Calculated properties

We ran DFT (PBEsol) on AlGaP2 [P-4m2] ((110) biaxial strain, ε = -2.4%) and found that its energy difference ΔE with respect to the unstrained lattice is 10.42 meV per atom and its average in-plane stress (tensile positive) is -3.453 GPa.
We ran SevenNet-0 (machine-learned potential) on L12 Cu3Pt ((001) biaxial strain, ε = +1.2%) and found that its energy difference ΔE with respect to the unstrained lattice is 1.672 meV per atom and its average in-plane stress (tensile positive) is 1.674 GPa.
We ran PET-MAD-S 1.6 (machine-learned potential) on SnPbSSe [R-3m] ((0001) biaxial strain, ε = -1%) and found that its energy difference ΔE with respect to the unstrained lattice is 1.106 meV per atom and its average in-plane stress (tensile positive) is -0.652 GPa.
We ran PET-OMAD-S+D3(BJ) (machine-learned potential) on wurtzite boron phosphide ((10-10) biaxial strain, ε = +0.5%) and found that its energy difference ΔE with respect to the unstrained lattice is 0.780 meV per atom and its average in-plane stress (tensile positive) is 2.126 GPa.
We ran TM on ZnMgS2 [R3m] ((0001) biaxial strain, ε = -3%) and found that its energy difference ΔE with respect to the unstrained lattice is 16.49 meV per atom and its average in-plane stress (tensile positive) is -4.141 GPa.
When CuAg2AsTe4 [I-4] (+2% equibiaxial strain in (110), other strain components zero) is calculated with HISS, the energy difference ΔE with respect to the unstrained lattice is 7.351 meV per atom and the average in-plane stress (tensile positive) is 1.891 GPa.
We ran PET-OMat-S (machine-learned potential) on chalcopyrite copper gallium sulfide [I-42d] (ε_[110] = -2%, uniaxial) and found that its energy difference ΔE with respect to the unstrained lattice is 2.173 meV per atom and its uniaxial stress (+ tensile, − compressive) is -1.882 GPa.
When Cd3LiRbO4 [Cm] (ε_[010] = +1%, uniaxial) is calculated with r2SCAN meta-GGA, the energy difference ΔE with respect to the unstrained lattice is 0.339 meV per atom and the uniaxial stress (+ tensile, − compressive) is 0.698 GPa.
We ran DFT-LDA on InTlSeCl6 [I-4] (ε_[001] = -0.8%, uniaxial) and found that its energy difference ΔE with respect to the unstrained lattice is 0.115 meV per atom and its uniaxial stress (+ tensile, − compressive) is -0.217 GPa.
When SrMgAl4 [P6/mmm] (+1% uniaxial strain along [11-20]) is calculated with DFT (PBEsol) (remark: doubtful: the k-mesh, or the interpolation on it, may be too coarse), the energy difference ΔE with respect to the unstrained lattice is 0.315 meV per atom and the uniaxial stress (+ tensile, − compressive) is 0.476 GPa.
We ran DFT (PBEsol) on halite (sodium chloride) ((110) biaxial strain, ε = +1.6%) and found that its energy difference ΔE with respect to the unstrained lattice is 1.670 meV per atom and its average in-plane stress (tensile positive) is 0.749 GPa.
We ran r2SCAN meta-GGA on Al3ScN4 [Pm] ((100) biaxial strain, ε = +1%) and found that its energy difference ΔE with respect to the unstrained lattice is 2.304 meV per atom and its average in-plane stress (tensile positive) is 3.354 GPa.
We ran MACE-MPA-0 (machine-learned potential) on BaHBrCl [Pm] (+1% biaxial strain in the (001) plane, other dimensions held) and found that its energy difference ΔE with respect to the unstrained lattice is 1.089 meV per atom and its average in-plane stress (tensile positive) is 0.614 GPa.
We ran GFN1-xTB (tight binding) on B2NP [Pmc2_1] (+3.6% equibiaxial strain in (001), other strain components zero) and found that its energy difference ΔE with respect to the unstrained lattice is 40.11 meV per atom and its average in-plane stress (tensile positive) is 18.61 GPa.
When palladium diselenide (PdSe2) [P2_1/c] ((001) biaxial strain, ε = +1%) is calculated with r2SCAN+rVV10, the energy difference ΔE with respect to the unstrained lattice is 0.826 meV per atom and the average in-plane stress (tensile positive) is 0.642 GPa.
We ran DFT-LDA on wurtzite InSb [P63mc] (+0.75% uniaxial strain along [0001]) and found that its energy difference ΔE with respect to the unstrained lattice is 0.480 meV per atom and its uniaxial stress (+ tensile, − compressive) is 0.604 GPa.
When SnHfS2Se2 [Cm] (ε_[001] = -1.5%, uniaxial) is calculated with r2SCAN+D3(BJ)-ATM, the energy difference ΔE with respect to the unstrained lattice is 1.684 meV per atom and the uniaxial stress (+ tensile, − compressive) is -1.455 GPa.
We ran DFT (PBEsol) on CdCu2GeS2Se2 [Fmm2] ((001) biaxial strain, ε = -3.6%) and found that its energy difference ΔE with respect to the unstrained lattice is 14.51 meV per atom and its average in-plane stress (tensile positive) is -3.162 GPa.
We ran DFT-LDA on Mg4GeSe5 [I4/m] (+1.5% equibiaxial strain in (001), other strain components zero) and found that its energy difference ΔE with respect to the unstrained lattice is 4.549 meV per atom and its average in-plane stress (tensile positive) is 2.419 GPa.
We ran PET-MAD-S 1.6+D3(BJ) (machine-learned potential) on KCaI2Br [P1] (+2% biaxial strain in the (001) plane) and found that its energy difference ΔE with respect to the unstrained lattice is 2.010 meV per atom and its average in-plane stress (tensile positive) is 0.401 GPa.
We ran DFT-LDA on Cs3PS3 [R3m] (ε_[1-100] = +0.75%, uniaxial) and found that its energy difference ΔE with respect to the unstrained lattice is 0.081 meV per atom and its uniaxial stress (+ tensile, − compressive) is 0.155 GPa.
We ran r2SCAN meta-GGA on B1 indium nitride (-2.4% equibiaxial strain in (110), other strain components zero) and found that its energy difference ΔE with respect to the unstrained lattice is 21.89 meV per atom and its average in-plane stress (tensile positive) is -12.27 GPa.
When Pb2Sn3Si3 [P3m1] ((10-10) biaxial strain, ε = -0.5%) is calculated with DFT (PBEsol), the energy difference ΔE with respect to the unstrained lattice is 0.498 meV per atom and the average in-plane stress (tensile positive) is -0.530 GPa.
We ran DFT (PBEsol) on Mo5Ta [Cmmm] ((001) biaxial strain, ε = +2%) (remark: doubtful) and found that its energy difference ΔE with respect to the unstrained lattice is 16.09 meV per atom.